## Ag4FeY5 (P4/mmm, #123)
MACE-MPA-0 (machine-learned potential) results
V/N: 23.5 A^3/atom

## neptunium disilicide (NpSi2) (C2/c, #15), (001) in-plane biaxial strain of +3%
DFT (LDA) results
remark: doubtful: the result may have an error that comes from the set-up or the analysis
maximum local spin moment: 3.372 Bohr magnetons

## Al3PdIr2Zr3 (P-62m, #189)
DFT (LDA) results
electronic DOS in a window of about ±0.2 eV centered on the Fermi energy: 0.428 states/eV per atom

## C2H6Cd (P21/c, #14), under 0.5 GPa pressure
rVV10 results
remark: doubtful
directionally averaged hole effective mass (harmonic mean): 3.123 m0

## MgAl10O16 (R3m), +1.6% uniaxial strain along [1-100]
MS2 results
calculated energy gap: 5.03 eV

## Co5Ni2 (C2/m)
N12 results
electronic DOS in a window of about ±0.2 eV centered on the Fermi energy: 1.041 states/eV per atom
spin polarization near the Fermi level: -71.71 %
maximum local spin moment: 1.569 Bohr magnetons

## AlGaZnS4 (I-4, #82), (001) in-plane biaxial strain of -1.2%
DFT-PBEsol results
V/N: 20.1 A^3/atom

## SiGe7 (P-4m2)
DFT-HSE06 results
calculated minimum direct energy gap: 1.035 eV

## Cr2NiCu (P4/mmm)
DFT-r2SCAN results
ΔH_f: 0.17 eV/atom

## hafnium silicate (HfSiO4) (F-43m, #216), +2.4% [110] uniaxial strain
DD-RSH-CAM results
calculated minimum direct energy gap: 9.467 eV

## In2NiCu4Ag (Pm, #6)
PET-OMat-S (machine-learned potential) results
V/N: 14.8 A^3/atom

## Nb2VCr2N5 (P-1, #2), P-1 ordering
MACE-MPA-0 (machine-learned potential) results
polycrystalline transverse sound velocity: 3.505 km s⁻¹
θ_D from elastic constants: 551.3 K

## FeCoNi6 (Cmcm), +1% biaxial strain in the (010) plane, other dimensions held
DFT-r2SCAN results
net magnetization: 1.18 μ_B/atom

## MnCoPd2Ni2 (P2/m), -1.5% uniaxial strain along [010]
PET-OMat-S (machine-learned potential) results
V/N: 12.8 A^3/atom

## AuLa5S8 (I-4, #82)
optB88-vdW results
V/N: 24.0 A^3/atom

## In8Co (P-62m, #189)
DFT-PBEsol results
ΔH_f: 0.03 eV/atom

## Ni2PtCo3 (I41/amd, #141), (001) in-plane biaxial strain of -1.2%
EAM (force field) results
energy relative to the unstrained structure: 1.698 meV atom⁻¹
average in-plane stress (tensile positive): -2.081 GPa

## Bi2AcLi3 (P-3m1, #164)
SevenNet-l3i5 (machine-learned potential) results
bulk modulus B: 36 GPa

## NiAs-type beryllium selenide, under 6 GPa pressure
DFT-r2SCAN results
directionally averaged hole effective mass (harmonic mean): 0.397 m0

## yttrium oxybromide (YOBr) (P4/nmm, #129)
M05 results
calculated minimum direct energy gap: 6.982 eV

## Ge2Sb2Se5 (P3m1, #156)
DFT (LDA) results
electronic DOS in a window of about ±0.4 eV centered on the Fermi energy: 0.339 states/eV per atom

## Cd3SbBr3 (Pm, #6)
MS-PBEl results
ΔH_f: -0.57 eV/atom

## HfRuIn5 (P4/mmm)
r2SCAN+rVV10 results
calculated energy gap: 0.00 eV

## Ga3ScLa4O12 (P-1, #2), in the La4AlGa3O12 lattice
DFT-PBEsol results
calculated energy gap: 4.49 eV